a-GaZnO (Ga:Zn = 2:1), O atom (bonded to 2 Ga and 1 Zn; 3.19 Å from the defect) at an O vacancy (charge +2; the missing O was bonded to 2 Ga and 2 Zn; nearest metals Ga at 2.1 Å, Ga at 2.3 Å, Zn at 2.4 Å, Zn at 2.7 Å and Ga at 3.6 Å) | r2SCAN meta-GGA (remark: such values missed their lab check; a learned potential made the glass) | ¹⁷O QCC (C_Q) 3.69 MHz | electric-field-gradient (EFG) asymmetry η 0.87
amorphous 2:1:3 indium-gallium-zinc oxide, O atom (bonded to 4 Zn; 3.37 Å from the defect) at an O vacancy holding two H (charge 0; as two H on metals; the missing O was bonded to 3 In and 1 Zn; nearest metals In at 2.0 Å, In at 2.1 Å, Zn at 2.5 Å, In at 2.6 Å and Zn at 3.2 Å) | HSE06 on r²SCAN geometries (remark: such values missed their lab check; a learned potential made the glass; the sign means little, as η is near 1) | ¹⁷O QCC (C_Q) 1.90 MHz
a-InGaO (In:Ga = 2:1), O atom (of a hydroxyl; neighbours Ga at 1.95 Å (which has 4 O), In at 2.33 Å (6 O), In at 2.34 Å (6 O); H at 0.978 Å; 0.98 Å from the defect) at an O vacancy holding two H (charge +2; as one H on metal and a hydroxyl; the missing O was bonded to 4 In; nearest metals In at 2.1 Å, In at 2.2 Å, In at 2.5 Å, In at 2.6 Å and Ga at 3.6 Å) | r2SCAN meta-GGA (remark: such values missed their lab check; a learned potential made the glass) | ¹⁷O QCC (C_Q) -5.26 MHz | electric-field-gradient (EFG) asymmetry η 0.59
amorphous In-Ga-Zn oxide (In:Ga:Zn = 1:1:4), O atom (bonded to 2 In and 2 Zn at 1.93 to 2.52 Å), defect-free, quenched sample 6 | r²SCAN with semicore states (remark: such values missed their lab check; a learned potential made the glass) | ¹⁷O QCC (C_Q) 2.17 MHz
amorphous 1:3:6 indium-gallium-zinc oxide, O atom (bonded to 2 In and 1 Ga; 2.74 Å from the defect) at an O vacancy holding two H (charge 0; as two H on metals; the missing O was bonded to 2 Ga and 1 Zn; nearest metals Ga at 1.8 Å, Ga at 1.9 Å, Zn at 2.5 Å, Ga at 2.6 Å and Zn at 3.2 Å) | LAK on r²SCAN geometries (remark: such values missed their lab check; a learned potential made the glass) | ¹⁷O QCC (C_Q) 3.68 MHz
amorphous In-Ga oxide (In:Ga = 1:5), O atom (bonded to 3 Ga; to 1 In and 3 Ga without the defect; 2.79 Å from the defect) at an O vacancy holding two H (charge +2; as one H on metal and a hydroxyl; the missing O was bonded to 3 Ga; nearest metals Ga at 1.8 Å, Ga at 2.1 Å, Ga at 2.1 Å, Ga at 3.1 Å and Ga at 3.6 Å) | r2SCAN meta-GGA (remark: such values missed their lab check; a learned potential made the glass) | ¹⁷O QCC (C_Q) 5.54 MHz | electric-field-gradient (EFG) asymmetry η 0.14
a-InZnO (In:Zn = 1:2), O atom (bonded to 1 In and 3 Zn; 2.91 Å from the defect) at interstitial H (charge -1; as H on metal; nearest metals Zn at 1.8 Å, In at 1.9 Å, In at 2.3 Å, Zn at 2.8 Å and Zn at 3.2 Å) | LAK on r²SCAN geometries (remark: such values missed their lab check; a learned potential made the glass; usually not the lowest form at this charge; includes a lasting rearrangement of the glass) | ¹⁷O QCC (C_Q) -1.38 MHz
amorphous 1:4:1 indium-gallium-zinc oxide, O atom (bonded to 3 Ga; 3.91 Å from the defect) at interstitial H (charge +1; as a hydroxyl; nearest metals Ga at 2.4 Å, Ga at 2.4 Å, Zn at 2.4 Å, Ga at 2.8 Å and Zn at 3.1 Å) | HSE06 on r²SCAN geometries (remark: such values missed their lab check; a learned potential made the glass) | ¹⁷O QCC (C_Q) 4.60 MHz